Computed values

PBE+D3(BJ) predicts that Mo3SnS8 in Imm2, no. 44 has a lattice constant a of 3.227 angstrom, a b of 23.83 angstrom, a unit-cell parameter c of 5.797 angstrom, a mass density of 4.940 g/cm³, a mean distance to the closest neighbouring atom of 2.426 angstrom and a distance from sulfur to the closest atom in its first coordination shell of 2.404 angstrom. PBE+U gives Na3Cr3VO8 in C2/m, no. 12 a lattice constant a of 10.35 angstrom, a b of 6.045 angstrom, a unit-cell parameter c of 6.486 angstrom and a conventional-cell β of 122.2 degrees. rev-vdW-DF2 gives NbMoSSe3 in P3m1, no. 156 (+1% biaxial strain in the (0001) plane) a lattice constant a of 3.372 angstrom, a unit-cell parameter c of 12.68 angstrom, a mass density of 6.090 g/cm³, a mean distance to the closest neighbouring atom of 2.539 angstrom, a distance from molybdenum to the closest atom in its first coordination shell of 2.448 angstrom and a maximum distance from Mo to its first-shell neighbors of 2.564 angstrom. PBE+U gives EuSmPt2Ge2 in Pmmn, no. 59 a lattice constant a of 4.439 angstrom, a b of 15.05 angstrom and a unit-cell parameter c of 7.668 angstrom. r2SCAN meta-GGA gives ordered NiSi0.25Ge0.75 in Pm, no. 6 (+2% biaxial strain in the (001) plane) a lattice constant a of 5.389 angstrom, a b of 3.468 angstrom, a unit-cell parameter c of 5.643 angstrom, a mass density of 7.570 g/cm³, a mean distance to the closest neighbouring atom of 2.321 angstrom and a distance from nickel to the closest atom in its first coordination shell of 2.267 angstrom. PBE+U gives Cs4Rb2Cr2O7 in P21/c a lattice constant a of 7.133 angstrom, a b of 9.918 angstrom, a unit-cell parameter c of 11.95 angstrom and a conventional-cell β of 123.8 degrees. DFT (PBEsol) predicts that ordered In0.625Sc0.375N in Cmm2, no. 35 has a lattice constant a of 6.996 angstrom, a b of 7.000 angstrom, a unit-cell parameter c of 9.803 angstrom, a mass density of 5.680 g/cm³ and a mean distance to the closest neighbouring atom of 2.121 angstrom. DFT (PBEsol) gives In2AlGaN4 in Cm, no. 8 a lattice constant a of 12.24 angstrom, a b of 3.326 angstrom, a unit-cell parameter c of 5.807 angstrom, a mass density of 6.076 g/cm³, a mean distance to the closest neighbouring atom of 1.975 angstrom and a conventional-cell β of 117.8 degrees. r2SCAN meta-GGA gives ordered Ta0.25Nb0.75Se2 in P2/m, no. 10 a lattice constant a of 5.885 angstrom, a b of 3.491 angstrom, a unit-cell parameter c of 13.13 angstrom, a mass density of 6.720 g/cm³, a mean distance to the closest neighbouring atom of 2.559 angstrom and a conventional-cell β of 90.09 degrees. r2SCAN meta-GGA predicts that LuInTa2O8 in P2, no. 3 (+3% biaxial strain in the (001) plane) has a lattice constant a of 5.078 angstrom, a b of 5.938 angstrom, a unit-cell parameter c of 5.053 angstrom, a mass density of 8.499 g/cm³, a mean distance to the closest neighbouring atom of 1.972 angstrom and a distance from oxygen to the closest atom in its first coordination shell of 1.895 angstrom. r2SCAN meta-GGA predicts that PtNi3GeSi3 in Pm, no. 6 (+1% uniaxial strain along [100]) has a lattice constant a of 5.324 angstrom, a b of 3.416 angstrom, a unit-cell parameter c of 5.774 angstrom, a mass density of 8.351 g/cm³, a mean distance to the closest neighbouring atom of 2.308 angstrom and a distance from nickel to the closest atom in its first coordination shell of 2.241 angstrom. r2SCAN meta-GGA gives TaNbW2O8 in Cmm2, no. 35 (+2% biaxial strain in the (010) plane) a lattice constant a of 7.110 angstrom and a unit-cell parameter c of 5.803 angstrom. DFT (PBE) gives a 2D sheet of GeO (remark: doubtful) a lattice constant a of 4.454 angstrom. r2SCAN meta-GGA gives HfTiVN3 in P3m1, no. 156 (at 16 GPa) a lattice constant a of 3.013 angstrom, a unit-cell parameter c of 7.225 angstrom, a mass density of 9.336 g/cm³, a mean distance to the closest neighbouring atom of 2.098 angstrom, a distance from hafnium to the closest atom in its first coordination shell of 2.157 angstrom and a maximum distance from Hf to its first-shell neighbors of 2.180 angstrom. rVV10 gives a 2D sheet of GeSb2S2Te2 a lattice constant a of 4.111 angstrom, a mean distance to the closest neighbouring atom of 2.834 angstrom, a separation of the outermost nuclei along the surface normal of 10.95 angstrom, a distance from antimony to the closest atom in its first coordination shell of 2.724 angstrom and a maximum distance from Sb to its first-shell neighbors of 3.205 angstrom. DFT (PBEsol) gives HfTiN in Pmn21, no. 31 a lattice constant a of 3.119 angstrom, a b of 5.140 angstrom, a unit-cell parameter c of 5.072 angstrom, a mass density of 9.818 g/cm³ and a mean distance to the closest neighbouring atom of 2.123 angstrom.